DFT results

Q: What does DFT (LDA) give for ZrO2 (polar orthorhombic, No. 29) doped with Y on 3.12% of cation sites and H on 1.56% of anion sites (zero external stress, one Zr31YO63H SQS supercell, one domain, index 1 for the long axis and 3 for the polar axis, pointing along P relative to fluorite) (remark: not checked against measurements)?
A: The stiffness matrix element C11 is 395 GPa, the stiffness matrix element C22 is 389 GPa, the stiffness matrix element C33 is 370 GPa, the stiffness matrix element C23 is 132 GPa, the stiffness matrix element C13 is 128 GPa and the stiffness matrix element C12 is 164 GPa.

Q: What does DFT-PBEsol give for Se-for-anion substituted Pca21 Hf0.5Zr0.5O2, 1.56% of the anion sites (zero external stress, one Hf16Zr16O63Se SQS supercell, one domain, index 1 for the long axis and 3 for the polar axis, pointing along P relative to fluorite) (remark: not checked against measurements)?
A: The stiffness matrix element C11 is 371 GPa, the stiffness matrix element C22 is 373 GPa, the stiffness matrix element C33 is 362 GPa, the stiffness matrix element C23 is 127 GPa, the stiffness matrix element C13 is 114 GPa and the stiffness matrix element C12 is 147 GPa.

Q: What does r2SCAN+rVV10 give for magnesium-doped wurtzite ZnS (16.7% of cation sites) (σ = 0, monodomain, single SQS configuration, Zn40Mg8S48) (remark: not checked against measurements)?
A: The stiffness matrix element C11 is 121 GPa, the stiffness matrix element C12 is 60 GPa, the stiffness matrix element C13 is 48 GPa, the stiffness matrix element C33 is 141 GPa and the stiffness matrix element C44 is 26 GPa.

Task: estimate the DFT-PBEsol result for magnesium-doped wurtzite ZnS (33.3% of cation sites) (σ = 0, monodomain, single SQS configuration, Zn32Mg16S48) (remark: not checked against measurements).
Answer: stiffness matrix element C11 108 GPa, stiffness matrix element C12 56 GPa, stiffness matrix element C13 46 GPa, stiffness matrix element C33 121 GPa and stiffness matrix element C44 23 GPa